Calculated properties

At the r²SCAN+rVV10 level, Cu2HgRuSe4 [P21] shows a formation energy per atom of -0.27 eV per atom. At the r2SCAN level, Ti₄Si [#166] shows a formation energy per atom of -0.27 eV per atom. At the r2SCAN level, PbI2 [Fm-3m] shows a formation energy per atom of -0.64 eV per atom. When PbI2 (trigonal, P-3m1) is measured, the formation enthalpy is -175.5 kJ/mol (298 K). According to r2SCAN, ScGeNbO₆ [#33] has a formation energy per atom of -2.78 eV per atom. According to r2SCAN, Al₂RhO₅ [#2] has a formation energy per atom of -2.29 eV per atom. According to r2SCAN, Fe₂B₃ [#63] has a formation energy per atom of -0.10 eV per atom. According to r2SCAN, BaNiH₄ [#63] has a formation energy per atom of -0.39 eV per atom. According to r²SCAN+rVV10, CuC [#191] has a formation energy per atom of 0.32 eV per atom. At the r2SCAN level, BaAl₂Ge [#12] shows a formation energy per atom of -0.41 eV per atom. At the r²SCAN+rVV10 level, Ir₂AsP₃ [#4] shows a formation energy per atom of -0.72 eV per atom. According to r²SCAN+U, Co₃AuO₆ [#10] has a formation energy per atom of -0.84 eV per atom. According to r2SCAN, Al₃VO₇ [#5] has a formation energy per atom of -3.01 eV per atom. At the r2SCAN level, Sr9Mo7O24 [R-3] shows a formation energy per atom of -2.66 eV per atom. According to r²SCAN+U, ScTi3O6 [C2/m] has a formation energy per atom of -3.32 eV per atom. According to r2SCAN, HfW2 [P63/mmc] (no spin) has a formation energy per atom of -0.14 eV per atom. At the HSEsol level, BaSb₂Te₄ [#62] (spin-paired calculation) shows a formation energy per atom of -0.67 eV per atom. According to r2SCAN, Sc₁₀Ti₁₃N₂₇ [#12] has a formation energy per atom of -1.81 eV per atom. At the r2SCAN level, 6H-BaOsO₃ [#194] shows a formation energy per atom of -1.94 eV per atom. At the r2SCAN level, Y₂Pt₃Si [#26] shows a formation energy per atom of -1.22 eV per atom. At the r²SCAN+rVV10 level, WBi₃ [#164] shows a formation energy per atom of 0.06 eV per atom. At the r2SCAN level, Cu₂ZnGa [#31] (spin-paired calculation) shows a formation energy per atom of -0.10 eV per atom. According to r²SCAN+rVV10, Li4AsH [Cmc21] has a formation energy per atom of -0.69 eV per atom. At the r²SCAN+U+rVV10 level, V₂MoO₇ [#2] shows a formation energy per atom of -2.18 eV per atom. At the r²SCAN+rVV10 level, CoHfS3 [C2/m] shows a formation energy per atom of -1.18 eV per atom.